DFT results

barium manganese nickel arsenide Ba3Mn2Ni4As6 in I4/mmm by r2SCAN → calculated density 6.31 g/cm³, decomposition energy (negative if stable) 4 meV per atom, energy of cohesion 4.05 eV per atom, density of states at the Fermi level 0.50 per eV per atom
bismuth ruthenium technetium oxide BiRuTcO6 in P-31c by r2SCAN → calculated density 7.23 g/cm³, decomposition energy (negative if stable) 46 meV per atom, energy of cohesion 4.90 eV per atom